First-principles data

Calculations on RuCp2 adsorbate on the bare Ti(0001) surface (molecularly adsorbed at 0.84 per nm²) with vdW-DF2 (remark: partly dissociated, with a bond stretched by over 18%) yield a min. d(Ru–Ti), adsorbate Ru to surface Ti of 2.30 Å.